Simulation summary

[r2SCAN+rVV10] trigonal ordered In0.75Ga0.25Se0.75S0.25 [P3m1], (0001) plane strained biaxially by -1.2%: energy relative to the unstrained cell = 2.425 meV/atom, mean in-plane stress, positive in tension = -1.207 GPa
[PET-OMat-S (machine-learned potential)] alpha-Ga2O3 [R-3c], (0001) plane strained biaxially by -2%: energy relative to the unstrained cell = 10.86 meV/atom, mean in-plane stress, positive in tension = -8.635 GPa
[PBE+D3] cubic H3KMg [Pm-3m], (001) plane strained biaxially by +1.5%: energy relative to the unstrained cell = 1.338 meV/atom, mean in-plane stress, positive in tension = 1.070 GPa
[DFT (PBEsol)] monoclinic PdPtTe4 [P2_1/c], under uniaxial strain of -1.2% in the [001] direction: energy relative to the unstrained cell = 0.984 meV/atom, uniaxial stress, positive in tension = -0.987 GPa
[PET-OMat-S+D3(BJ) (machine-learned potential)] trigonal Pt2S3Se3Sn [P3m1], under uniaxial strain of +0.75% in the [11-20] direction (remark: doubtful: it relaxed to a cell whose proportions differ from the given one's by over 8%): energy relative to the unstrained cell = 0.444 meV/atom, uniaxial stress, positive in tension = 0.947 GPa
[SevenNet-0 (machine-learned potential)] α-Co [P6_3/mmc], (0001) plane strained biaxially by +1.2%: energy relative to the unstrained cell = 2.258 meV/atom, mean in-plane stress, positive in tension = 2.897 GPa
[CHGNet 0.3.0 (machine-learned potential)] monoclinic MgO3Zr [Cm], (001) plane strained biaxially by -3.6%: energy relative to the unstrained cell = 21.13 meV/atom, mean in-plane stress, positive in tension = -7.827 GPa
[SevenNet-0 (machine-learned potential)] rhombohedral ordered PbS0.25Se0.25Te0.5 [R3m], (0001) plane strained biaxially by +2%: energy relative to the unstrained cell = 4.131 meV/atom, mean in-plane stress, positive in tension = 1.058 GPa
[DFT (PBEsol)] tetragonal InO4V [I4_1/a], under uniaxial strain of +1.5% in the [110] direction: energy relative to the unstrained cell = 0.712 meV/atom, uniaxial stress, positive in tension = 1.486 GPa
[DFT (PBEsol)] rhombohedral MgO3Si [R3c], under uniaxial strain of -1.6% in the [1-100] direction: energy relative to the unstrained cell = 2.763 meV/atom, uniaxial stress, positive in tension = -6.567 GPa
[r2SCAN meta-GGA] monoclinic AlO3Sc [Cm], under uniaxial strain of -2.4% in the [100] direction: energy relative to the unstrained cell = 2.945 meV/atom, uniaxial stress, positive in tension = -3.570 GPa
[PET-MAD-S 1.6 (machine-learned potential)] hexagonal ordered Mg0.2Cd0.8O [P6_3mc], [11-20]–[0001] shear strain: +2.4%: energy relative to the unstrained cell = 0.464 meV/atom, shear stress = 0.406 GPa
[DFT-LDA] rhombohedral La2NiO6Zn [R-3], under uniaxial strain of -1.5% in the [0001] direction: energy relative to the unstrained cell = 1.852 meV/atom, uniaxial stress, positive in tension = -3.576 GPa
[MS2] CuBiOTe [P4/nmm], -0.5% biaxial strain in the (001) plane: energy relative to the unstrained cell = 0.578 meV/atom, mean in-plane stress, positive in tension = -0.732 GPa
[PET-OMat-S (machine-learned potential)] tetragonal HfO3Sr [I4/mcm], (001) plane strained biaxially by +4.5%: energy relative to the unstrained cell = 48.23 meV/atom, mean in-plane stress, positive in tension = 11.53 GPa
[PBE+D3(BJ)] CdGeI4 [Pm], -0.75% uniaxial strain along [010]: energy relative to the unstrained cell = 0.232 meV/atom, uniaxial stress, positive in tension = -0.273 GPa
[PET-OMat-S (machine-learned potential)] monoclinic ordered Sn0.5Ge0.5 [Cm], (001) plane strained biaxially by -0.5%: energy relative to the unstrained cell = 0.270 meV/atom, mean in-plane stress, positive in tension = -0.343 GPa
[PET-MAD-S 1.6 (machine-learned potential)] B2 MgTl [Pm-3m], +1.5% biaxial strain in the (001) plane: energy relative to the unstrained cell = 0.686 meV/atom, mean in-plane stress, positive in tension = 0.302 GPa
[DFT (PBE)] rutile GeO2 [P4_2/mnm], (001) plane strained biaxially by +0.75%: energy relative to the unstrained cell = 0.819 meV/atom, mean in-plane stress, positive in tension = 2.200 GPa
[MACE-MPA-0+D3(BJ) (machine-learned potential)] tetragonal ordered Ge2.5Si0.5N4 [I-4], +3% equibiaxial strain in (001), other strain components zero: energy relative to the unstrained cell = 25.89 meV/atom, mean in-plane stress, positive in tension = 11.62 GPa
[DFT (PBE)] trigonal ordered CdSe0.5Te0.5 [P3m1], (0001) plane strained biaxially by +2.4%: energy relative to the unstrained cell = 7.273 meV/atom, mean in-plane stress, positive in tension = 1.557 GPa
[PET-OMat-S (machine-learned potential)] cubic ordered Al0.75In0.25N [Pm-3m], under uniaxial strain of -1% in the [110] direction: energy relative to the unstrained cell = 1.250 meV/atom, uniaxial stress, positive in tension = -4.079 GPa
[MACE-MPA-0 (machine-learned potential)] monoclinic ordered Hg0.5Zn0.5Se0.5Te0.5 [P2], (001) plane strained biaxially by -3%: energy relative to the unstrained cell = 8.075 meV/atom, mean in-plane stress, positive in tension = -1.661 GPa
[DFT (PBEsol)] CdMg4O5 [I-4m2], +1.6% biaxial strain in the (001) plane, other dimensions held: energy relative to the unstrained cell = 4.598 meV/atom, mean in-plane stress, positive in tension = 3.717 GPa